Calculated properties

Sn2FeFrO6 in P2/m | r2SCAN+U | total magnetic moment per atom: 0.0 μ_B/atom
Mn2RuRh in Fm-3m | DFT (r2SCAN) | formation energy per atom: -0.3 eV atom⁻¹
NiPoI6 in R3 | r2SCAN+rVV10 | mean atomic volume: 38 Å3/atom
Ag2SrSiS4 in I-42m | DD-RSH-CAM with spin-orbit coupling | calculated lowest direct band-to-band transition energy minus band gap in DD-RSH-CAM: 0.66 eV